We ran DFT-HSE06 on CsSe<sub>3</sub>V [C222<sub>1</sub>] and found that its E<sub>form</sub> is -0.95 eV per atom.
When Ta4Nb4MnFe [Cmmm] is calculated with DFT-r2SCAN (remark: doubtful: the cells may be in different spin or electronic states, so their differences needn't come from the stated change), the alloy formation enthalpy from the I4/mmm parent compounds Ta<sub>2</sub>Nb<sub>2</sub>Mn and Ta<sub>2</sub>Nb<sub>2</sub>Fe is 20.98 meV per atom.
We ran DFT-PBEsol on Ca2Ag [I4/mcm] and found that its bulk modulus is 32 GPa.
We ran DFT-r2SCAN on KNaRbSb [F-43m] and found that its E<sub>form</sub> is -0.38 eV per atom.
We ran DFT-r2SCAN on AlCuNiZr [P6<sub>3</sub>mc] and found that its E<sub>form</sub> is -0.52 eV per atom.
When S<sub>4</sub>Te<sub>2</sub>Zr<sub>3</sub> [P3m1] (-3% biaxial strain in the (0001) plane) is calculated with MVS, the N(E) within ~0.2 eV of E<sub>F</sub> is 0.236 states/eV per atom.
We ran DFT-r2SCAN on Sc2O2S [P-3m1] and found that its hole effective mass m<sub>h</sub>* harmonically averaged over directions is 0.739 m_e.
When I<sub>2</sub>KTl [R3m] (+3% uniaxial strain along [11-20]) is calculated with SG4, the strain energy per atom is 1.079 meV per atom and the applied uniaxial stress (σ > 0 for tension) is 0.272 GPa.
We ran DFT-PBEsol on Sc2ZrSe4 [Cmmm] and found that its bulk modulus is 70 GPa.
We ran PET-OMat-S (machine-learned potential) on Mo<sub>9</sub>NbW<sub>2</sub> [Immm] (+1.5% biaxial strain in the (010) plane) and found that its lowest optical phonon frequency at Γ (imaginary shown as negative) is 126.5 cm⁻¹.
When ordered AgInTe<sub>0.5</sub>Se<sub>1.5</sub> [C2] is calculated with B1WC, the theoretical VBM–CBM gap is 0.82 eV.
When ordered Cd<sub>0.75</sub>Hg<sub>0.25</sub>TlCl [I-42m] is calculated with DFT (LDA), the N(E) within ~0.4 eV of E<sub>F</sub> is 0.100 states/eV per atom.
When ScNaSe2 [R3m] (on the lattice of ScAgSe2) is calculated with HISS, the theoretical E<sub>g</sub>^dir is 3.751 eV.
When ordered In<sub>0.2</sub>Al<sub>0.8</sub>P<sub>0.2</sub>As<sub>0.8</sub> [R3m] is calculated with GW (G0W0@r2SCAN), the theoretical VBM–CBM gap is 1.33 eV.
We ran DFT-r2SCAN on ordered CdS<sub>0.5</sub>Te<sub>0.5</sub> [Pmn2<sub>1</sub>] (at 0.5 GPa) and found that its lowest optical phonon frequency at Γ (imaginary shown as negative) is 32.33 cm⁻¹.
When CuGaSeTe [I212121] is calculated with vdW-DF3-opt2, the volume is 24.7 Å3/atom.
We ran HSE12s on ordered Hf<sub>1.5</sub>Ti<sub>0.5</sub>Pd [P4mm] (-1.6% biaxial strain in the (001) plane) and found that its N(E) within ~0.2 eV of E<sub>F</sub> is 0.575 states/eV per atom, its strain energy per atom is 5.673 meV per atom and its mean biaxial stress (tension positive) is -2.928 GPa.
We ran r2SCAN+D4 on Cl<sub>2</sub>CuK [I-42d] and found that its static dielectric constant κ is 8.4.
When ordered HgSe<sub>0.5</sub>S<sub>0.25</sub>Te<sub>0.25</sub> [Pm] is calculated with DFT (LDA), the E<sub>form</sub> is -0.18 eV per atom.
We ran optB88-vdW on MoPd2 [Cmcm] and found that its theoretical VBM–CBM gap is 0.00 eV.
We ran optB88-vdW on Ba<sub>6</sub>Se<sub>8</sub>Zr [Fm-3m] and found that its m<sub>e</sub>* is 0.63 m_e.
When Rh<sub>2</sub>Ti [Cmmm] is calculated with DFT-PBEsol, the N(E) within ~0.2 eV of E<sub>F</sub> is 0.691 states/eV per atom.
When Rh<sub>2</sub>TaZn [Pmmm] is calculated with DFT-HSE06 (remark: without LO-TO splitting), the ω<sub>max</sub>(Γ) is 220 cm⁻¹.
When Cu<sub>2</sub>HgZr [Fm-3m] (on the lattice of ZrCu2Zn) is calculated with DFT-r2SCAN (remark: without LO-TO splitting), the ω<sub>max</sub>(Γ) is 236 cm⁻¹.